formula & space group & case & functional & energy of formation [eV] \\
\hline
monoclinic Y$_{2}$HfTiO$_{7}$ & Cm & neutral Li$_{i}$ defect, 33-atom host supercell, chemical potentials taken from the elemental phases & MACE-MPA-0 (machine-learned potential) & -0.69 \\